DFT results

| Formula | Case | Method | Remark | Infrared intensity (per cell, summed over both in-plane directions) [km/mol] |
|---|---|---|---|---|
| alpha-cristobalite SiO2 (101) surface carrying 4.9 × 10¹⁴ single silanols/cm² | band of the torsion of OH bonded to Hf (one mode per cell) at the reacting site before the step Hf-O-H* + TiCl4 → Hf-O-TiCl3* + HCl (earlier: HfCl4 binds at O-H and loses Cl as HCl, then H2O replaces the grafted group's Cl with OH, releasing HCl (three times)), 1.6 nm² supercell | GGA-PBEsol | not checked against measurements; less sure, as it couples to atoms that were held; rough, from few k-points | 11 |